Relaxed structures from a DFT study of these cases:
- bis(cyclopentadienyl)nickel adsorbed on bare TiN(100)
- the reaction NiCp2 → Ni(C5H5)* + C5H5* (NiCp2 = bis(cyclopentadienyl)nickel) on bare TiN(100)
- the reaction NiCp2 → C10H9Ni* + H* (by C-H scission, with the H going to the surface's N; NiCp2 = bis(cyclopentadienyl)nickel) on bare TiN(100)

They can include metastable forms and reference structures, such as a clean host or a free molecule. Learned potentials proposed many of the starting structures, and made any amorphous part.

A slab (C10H10N52NiTi52, net moment 0.8 μB), relaxed in r2SCAN+rVV10 with the first 52 atoms held:
125
Lattice="10.77 0 0 0 10.77 0 0 0 27.5" pbc="T T F"
N 0 0 6
Ti 2.071 0.414 6
N 4.142 0.828 6
Ti 6.214 1.243 6
N 8.285 1.657 6
Ti 10.356 2.071 6
N 1.657 2.485 6
Ti 3.728 2.9 6
N 5.799 3.314 6
Ti 7.87 3.728 6
N 9.942 4.142 6
Ti 1.243 4.557 6
N 3.314 4.971 6
Ti 5.385 5.385 6
N 7.456 5.799 6
Ti 9.527 6.214 6
N 0.828 6.628 6
Ti 2.9 7.042 6
N 4.971 7.456 6
Ti 7.042 7.87 6
N 9.113 8.285 6
Ti 0.414 8.699 6
N 2.485 9.113 6
Ti 4.557 9.527 6
N 6.628 9.942 6
Ti 8.699 10.356 6
Ti 0 0 8.112
N 2.071 0.414 8.112
Ti 4.142 0.828 8.112
N 6.214 1.243 8.112
Ti 8.285 1.657 8.112
N 10.356 2.071 8.112
Ti 1.657 2.485 8.112
N 3.728 2.9 8.112
Ti 5.799 3.314 8.112
N 7.87 3.728 8.112
Ti 9.942 4.142 8.112
N 1.243 4.557 8.112
Ti 3.314 4.971 8.112
N 5.385 5.385 8.112
Ti 7.456 5.799 8.112
N 9.527 6.214 8.112
Ti 0.828 6.628 8.112
N 2.9 7.042 8.112
Ti 4.971 7.456 8.112
N 7.042 7.87 8.112
Ti 9.113 8.285 8.112
N 0.414 8.699 8.112
Ti 2.485 9.113 8.112
N 4.557 9.527 8.112
Ti 6.628 9.942 8.112
N 8.699 10.356 8.112
Ti 2.079 0.39 10.221
Ti 6.215 1.23 10.228
N 8.287 1.655 10.24
Ti 10.361 2.065 10.232
N 1.661 2.484 10.235
Ti 3.734 2.893 10.218
N 5.802 3.312 10.235
Ti 7.871 3.724 10.216
N 9.943 4.142 10.237
Ti 1.244 4.567 10.231
N 3.316 4.974 10.235
Ti 5.385 5.388 10.218
N 7.456 5.8 10.238
Ti 9.532 6.22 10.233
N 0.828 6.63 10.249
Ti 2.892 7.066 10.224
Ti 7.034 7.883 10.233
N 9.11 8.286 10.236
Ti 0.42 8.701 10.197
Ti 4.543 9.526 10.222
N 6.622 9.941 10.242
Ti 8.696 10.352 10.247
N 0.001 0 10.254
N 4.144 0.825 10.254
N 4.967 7.459 10.252
N 2.48 9.112 10.267
Ti 8.28 1.661 12.235
Ti 1.665 2.52 12.226
Ti 5.805 3.318 12.23
Ti 9.937 4.126 12.237
Ti 3.336 4.954 12.225
Ti 7.456 5.78 12.231
Ti 9.01 8.265 12.221
Ti 0.008 0.089 12.27
N 2.077 0.44 12.301
Ti 4.137 0.866 12.27
Ti 0.856 6.542 12.261
N 2.91 7.024 12.312
Ti 4.993 7.426 12.267
Ti 6.623 9.958 12.29
N 6.221 1.258 12.367
N 10.36 2.081 12.412
N 3.736 2.9 12.398
N 7.871 3.728 12.388
N 1.252 4.556 12.413
N 5.388 5.376 12.397
N 9.525 6.214 12.384
N 7.039 7.856 12.383
N 0.396 8.693 12.351
Ti 2.539 9.115 12.442
N 4.568 9.532 12.357
N 8.707 10.355 12.387
H 0.271 8.659 13.382
Ni 4.238 9.494 14.3
H 7.446 10.118 14.511
C 2.297 9.118 14.593
H 1.398 0.386 14.867
H 2.243 6.898 14.907
C 1.719 7.846 14.948
C 1.271 10.081 14.919
C 6.479 9.925 14.97
H 5.674 1.217 15.293
H 6.531 7.714 15.296
C 0.403 8.027 15.401
C 0.126 9.42 15.386
C 5.579 0.153 15.453
C 6.035 8.66 15.457
H 10.499 7.25 15.738
H 9.976 9.886 15.715
C 4.885 8.878 16.247
C 4.604 10.279 16.247
H 4.31 8.123 16.759
H 3.783 10.755 16.761

A slab (C10H10N52NiTi52), relaxed in r2SCAN+rVV10 with the first 52 atoms held:
125
Lattice="10.77 0 0 0 10.77 0 0 0 27.5" pbc="T T F"
N 0 0 6
Ti 2.071 0.414 6
N 4.142 0.828 6
Ti 6.214 1.243 6
N 8.285 1.657 6
Ti 10.356 2.071 6
N 1.657 2.485 6
Ti 3.728 2.9 6
N 5.799 3.314 6
Ti 7.87 3.728 6
N 9.942 4.142 6
Ti 1.243 4.557 6
N 3.314 4.971 6
Ti 5.385 5.385 6
N 7.456 5.799 6
Ti 9.527 6.214 6
N 0.828 6.628 6
Ti 2.9 7.042 6
N 4.971 7.456 6
Ti 7.042 7.87 6
N 9.113 8.285 6
Ti 0.414 8.699 6
N 2.485 9.113 6
Ti 4.557 9.527 6
N 6.628 9.942 6
Ti 8.699 10.356 6
Ti 0 0 8.112
N 2.071 0.414 8.112
Ti 4.142 0.828 8.112
N 6.214 1.243 8.112
Ti 8.285 1.657 8.112
N 10.356 2.071 8.112
Ti 1.657 2.485 8.112
N 3.728 2.9 8.112
Ti 5.799 3.314 8.112
N 7.87 3.728 8.112
Ti 9.942 4.142 8.112
N 1.243 4.557 8.112
Ti 3.314 4.971 8.112
N 5.385 5.385 8.112
Ti 7.456 5.799 8.112
N 9.527 6.214 8.112
Ti 0.828 6.628 8.112
N 2.9 7.042 8.112
Ti 4.971 7.456 8.112
N 7.042 7.87 8.112
Ti 9.113 8.285 8.112
N 0.414 8.699 8.112
Ti 2.485 9.113 8.112
N 4.557 9.527 8.112
Ti 6.628 9.942 8.112
N 8.699 10.356 8.112
Ti 2.072 0.412 10.2
Ti 6.212 1.226 10.237
N 8.287 1.656 10.243
Ti 10.368 2.063 10.236
Ti 3.718 2.899 10.228
N 5.799 3.31 10.242
Ti 7.875 3.724 10.221
N 9.944 4.139 10.24
Ti 1.244 4.546 10.229
N 3.312 4.971 10.242
Ti 5.384 5.386 10.218
N 7.455 5.801 10.241
Ti 9.529 6.212 10.222
N 0.829 6.628 10.24
Ti 2.902 7.049 10.235
Ti 7.031 7.886 10.233
N 9.112 8.285 10.24
Ti 0.413 8.71 10.223
Ti 4.555 9.531 10.244
Ti 8.705 10.36 10.226
N 0 0.001 10.252
N 4.143 0.833 10.262
N 1.657 2.483 10.251
N 4.968 7.458 10.265
N 2.482 9.111 10.263
N 6.628 9.944 10.266
N 2.08 0.409 12.226
Ti 8.288 1.661 12.236
Ti 5.804 3.314 12.234
Ti 9.946 4.142 12.235
Ti 3.306 4.962 12.239
Ti 7.464 5.797 12.232
Ti 0.833 6.626 12.234
Ti 9.122 8.28 12.23
Ti 0.024 0.008 12.307
Ti 4.118 0.865 12.298
Ti 1.655 2.46 12.301
Ti 4.969 7.423 12.297
Ti 2.448 9.129 12.311
N 4.521 9.54 12.257
Ti 6.658 9.948 12.339
N 6.218 1.259 12.379
N 10.343 2.083 12.358
N 3.735 2.91 12.37
N 7.873 3.729 12.387
N 1.24 4.555 12.396
N 5.387 5.389 12.395
N 9.527 6.21 12.385
N 2.89 7.033 12.388
N 7.061 7.855 12.354
N 0.406 8.683 12.358
N 8.706 10.359 12.38
Ni 4.815 9.443 14.049
H 7.481 9.651 14.48
C 0.732 0.357 14.797
C 1.516 1.549 14.83
H 10.42 0.313 14.887
H 1.121 2.558 14.907
C 2.862 1.18 15.003
C 1.61 10.033 14.953
H 6.154 7.397 15.093
H 1.314 9.003 15.1
C 6.567 9.615 15.081
C 2.931 10.533 15.071
H 3.692 1.854 15.169
C 5.916 8.38 15.483
H 3.742 9.978 15.558
H 6.656 0.827 16.107
C 6.308 10.573 16.109
C 5.309 8.624 16.743
C 5.551 9.957 17.112
H 4.737 7.903 17.311
H 5.165 10.443 17.996
